First-principles data

- RbCd4P2Sb in R-3m, no. 166: PET-OMat-S (machine-learned potential) softest optical mode frequency at q = 0 (negative if unstable) 29.86 cm⁻¹
- LaPdGeN in P4/nmm: PET-OMat-S (machine-learned potential) softest optical mode frequency at q = 0 (negative if unstable) 84.71 cm⁻¹
- Ag2NiAl3 in P3m1, no. 156: EAM (force field) (remark: doubtful: it relaxed to a cell whose proportions differ from the given one's by over 8%) softest optical mode frequency at q = 0 (negative if unstable) 36.12 cm⁻¹
- YCo2As2 in I4/mmm, no. 139: DFT-r2SCAN softest optical mode frequency at q = 0 (negative if unstable) 129.6 cm⁻¹
- Ga2SSeTe in Cm, no. 8: DFT-PBEsol softest optical mode frequency at q = 0 (negative if unstable) 45.14 cm⁻¹
- C18H18Br2N2O2 in P-1, no. 2, external pressure of 1 GPa: PET-MAD-S 1.6+D3(BJ) (machine-learned potential) softest optical mode frequency at q = 0 (negative if unstable) 36.38 cm⁻¹
- Cu2ZnPbS4 in Ama2, no. 40: PET-MAD-S 1.6 (machine-learned potential) softest optical mode frequency at q = 0 (negative if unstable) 35.80 cm⁻¹
- Mg5RhAg in P4/mmm: HSE12s softest optical mode frequency at q = 0 (negative if unstable) 74.72 cm⁻¹
- La8In6AlTl in Fmm2, no. 42: PET-MAD-S 1.6 (machine-learned potential) softest optical mode frequency at q = 0 (negative if unstable) 31.16 cm⁻¹
- LaCdGeI in R-3m, no. 166: PET-OMat-S+D3(BJ) (machine-learned potential) softest optical mode frequency at q = 0 (negative if unstable) 13.01 cm⁻¹
- TiFeSn in P6_3/mmc, no. 194: PET-OMat-S (machine-learned potential) softest optical mode frequency at q = 0 (negative if unstable) -100.5 cm⁻¹
- Li4UO5 in I4/m, no. 87, (001) in-plane biaxial strain of +0.75%: N12 softest optical mode frequency at q = 0 (negative if unstable) 165.7 cm⁻¹, relative permittivity ε_r (electronic contribution, averaged over directions) 4.205, n_∞ (orientational average) 2.051, refractive index difference n_e − n_o 0.083